{"formula": "FeCoC2", "sg": "Pmc2_1, orthorhombic", "case": "with the lattice vectors of FeCoB2", "xc": "PBE", "density of states within about 0.2 eV of the Fermi level [states/eV per atom]": 0.548, "spin polarisation near the Fermi level [%]": 35.54}
{"formula": "HfSiCSn", "sg": "R3m, rhombohedral", "xc": "rVV10", "density of states within about 0.2 eV of the Fermi level [states/eV per atom]": 0.557, "mean Fermi velocity [10⁵ m/s]": 3.567}